Calculated properties

Calculations on BiInAu2Pd (P3m1, trigonal) with DFT-LDA yield a D(E) averaged from about 0.2 eV below to about 0.2 eV above EF of 0.452 states/eV per atom.

Calculations on RuNi8 (I4/mmm) with TM yield a D(E) averaged from about 0.2 eV below to about 0.2 eV above EF of 1.181 states/eV per atom, a spin polarization ratio near the Fermi energy of -44.62 % and a maximum local spin moment of 1.194 Bohr magnetons.

Calculations on Fe2CaSrO4 (I4/mmm, tetragonal) with GGA-PBEsol yield a D(E) averaged from about 0.2 eV below to about 0.2 eV above EF of 0.469 states/eV per atom, a spin polarization ratio near the Fermi energy of -55.01 % and a maximum local spin moment of 2.634 Bohr magnetons.

Calculations on SnZnMg2Se4 (Pmm2, orthorhombic) with WC yield a D(E) averaged from about 0.2 eV below to about 0.2 eV above EF of 0.114 states/eV per atom.

With HISS, we obtain for PtCo3Fe (P2_1/m, monoclinic) ((001) plane strained biaxially by +1.5%, remaining dimensions unchanged) (remark: doubtful: the cells may be in different spin or electronic states, so their differences needn't come from the stated change) a D(E) averaged from about 0.2 eV below to about 0.2 eV above EF of 0.207 states/eV per atom, a spin polarization ratio near the Fermi energy of -13.49 % and a maximum local spin moment of 3.424 Bohr magnetons.

With GGA-PBEsol, we obtain for Mo2NbC2 (R-3m, rhombohedral) a D(E) averaged from about 0.2 eV below to about 0.2 eV above EF of 0.505 states/eV per atom, a Hill shear modulus of 133.6 GPa, a Young's modulus E in the Hill approximation of 348.5 GPa, a second-order elastic constant C11 of 529.2 GPa, a second-order elastic constant C12 of 164.5 GPa and a second-order elastic constant C13 of 197.7 GPa.

With optB88-vdW, we obtain for Cu3Pt (Pmm2, orthorhombic) (uniaxial [010] strain of -3%, laterally clamped) a D(E) averaged from about 0.2 eV below to about 0.2 eV above EF of 0.321 states/eV per atom and an average Fermi velocity of 6.485 10⁵ m/s.

Calculations on Pt4MgGa5 (Cm) with HSE yield a D(E) averaged from about 0.2 eV below to about 0.2 eV above EF of 0.216 states/eV per atom.

With WC, we obtain for Sc2Bi2O (P4/mmm, tetragonal) (8 GPa) a D(E) averaged from about 0.2 eV below to about 0.2 eV above EF of 0.780 states/eV per atom.

Calculations on ScCo2Ga (Cmcm) (on the lattice of ScPt2Ga) with HSE yield a D(E) averaged from about 0.2 eV below to about 0.2 eV above EF of 0.429 states/eV per atom, a spin polarization ratio near the Fermi energy of -5.40 % and a maximum local spin moment of 1.839 Bohr magnetons.

Calculations on HfZr4SiN2 (P-6m2, hexagonal) ((0001) biaxial strain, ε = +1.2%) with HSE yield a D(E) averaged from about 0.2 eV below to about 0.2 eV above EF of 0.507 states/eV per atom.

Calculations on Cu7Au (Fm-3m, cubic) with GGA-PBEsol yield a D(E) averaged from about 0.2 eV below to about 0.2 eV above EF of 0.304 states/eV per atom, a Hill shear modulus of 58.22 GPa, a Young's modulus E in the Hill approximation of 156.5 GPa, a second-order elastic constant C11 of 209.9 GPa, a second-order elastic constant C12 of 146.5 GPa and a second-order elastic constant C44 of 87.37 GPa.